Computed values

With r2SCAN+rVV10, we obtain for the reaction HfCp(NMe2)3 → C11H22HfN3* + H* (by C-H scission; HfCp(NMe2)3 = (cyclopentadienyl)tris(dimethylamido)hafnium) at a full inhibitor layer of benzenethiol (bound by PhSH → C6H5S* + ½ H2; 2.0 per nm²), less one molecule per cell, on pristine W(110) (1.48 nm² supercell) a q_Bader of the reacting W atom at the transition state of 0.33 e, a q_Bader of the reacting C atom at the transition state of -0.55 e and a q_Bader of the reacting H atom at the transition state of -0.17 e.